Calculated properties

We ran r2SCAN on Rb2GeSeTe [P2_1/m] (same cell size and shape as K2GeSeTe) (remark: without LO-TO splitting) and found that its highest phonon wavenumber at q = 0 (without LO–TO splitting) is 271 cm-1.